{"compound": "O vacancy plus 2 H near the a-SiO2/a-InGaZnO4 heterointerface, model 2", "system": "at a depth of 3.2 Å in amorphous InGaZnO4 from interface 1", "method": "hybrid DFT (HSE06)", "remark": "one site in one model; a nearby site is lower; a lower state of another sort isn't counted; a lower structure may be missing; the passivant doesn't stay bonded at the defect; the defect moves or rebonds away from this site; an unsure charge correction; its depth differs with its charge; not checked against measurements", "E_bind (>0 if bound) with respect to 2 separate H_i at 5.0 Å inside a-InGaZnO4, E_F at the a-InGaZnO4 valence-band maximum [eV]": 1.29}